Simulation summary

We ran PBEsol on Na3CaYS4 (P-43m, cubic) and found that its mean electron mass is 0.56 electron masses.
When dry ice (carbon dioxide) (at 0.5 GPa) is calculated with rev-vdW-DF2, the mean electron mass is 0.73 electron masses.
When TiNBr (R-3m) (+1.5% biaxial strain in the (0001) plane) is calculated with TASK (remark: doubtful: the differences between the cells may be largely numerical noise or rounding), the mean electron mass is 1.30 electron masses.
When Ba3ZrSn2O9 (P4/mmm, tetragonal) (at 3 GPa) is calculated with r²SCAN, the mean electron mass is 0.29 electron masses.
We ran PBEsol on Cs3MoO3F3 (R3, rhombohedral) and found that its mean electron mass is 2.93 electron masses.
When Al2Ge2O7 (C2/c, monoclinic) is calculated with mBJ, the mean electron mass is 0.48 electron masses.
When InSH (Pm, monoclinic) (-1% uniaxial strain along [001]) is calculated with SCAN+rVV10, the mean electron mass is 0.33 electron masses.
When Be4CdTe5 (I-4m2) is calculated with PBEsol, the mean electron mass is 0.37 electron masses.